Calculated properties

Crystal; Symmetry; System; Functional; Remark; Result
YTi2Ga4(1 0 1) slab; I4/mmm, tetragonal; 8.3 Å film; r2SCAN; -; work function 4.46 eV
ordered In0.5Ga0.5As0.75Sb0.25; R3m, rhombohedral; neutral vacancy on the As sublattice (next to 3 Ga and 1 In), 32-atom cell; PBE; doubtful; density of states within about 0.4 eV of the Fermi level 0.133 states/eV per atom
ordered In0.5Ga0.5As0.5Sb0.5; Cm, monoclinic; -; PBE+D3; doubtful: it includes the strain energy of another functional's geometry; formation energy -0.16 eV per atom
Zr3CN2; I4/mmm, tetragonal; neutral vacancy on the Zr sublattice (next to 1 C and 5 N), 30-atom cell; RPBE; -; density of states within about 0.4 eV of the Fermi level 0.227 states/eV per atom